Simulation summary

ordered W0.5Mo0.5Te2 [P-6m2, #187] | r2SCAN with spin-orbit coupling | band gap with spin-orbit coupling in r2SCAN 0.58 eV
HgKI [P4/nmm, #129] | r2SCAN with spin-orbit coupling | band gap with spin-orbit coupling in r2SCAN 3.61 eV